DFT results

With DFT (PBEsol), we obtain for Va_{Hf}^× in rhombohedral HfNbCN in R3m (28 atoms per supercell, pure elements as reference) (remark: doubtful: it includes the strain energy of another functional's geometry) a ΔEf of 4.69 eV. With DFT (PBE), we obtain for CsCl-type LaZn in Pm-3m a density of electronic states g(E) within roughly 0.4 eV on either side of the Fermi level of 0.993 states/eV per atom. With DFT (PBE), we obtain for the (010) surface of SnGe in P21/m (4.4 Å film, hydrogen-capped) an E_vac − E_VBM of 4.92 eV. With r2SCAN meta-GGA, we obtain for tetragonal ordered CdSe0.5S0.5 in P-4m2 an average electron effective mass of 0.12 m_0.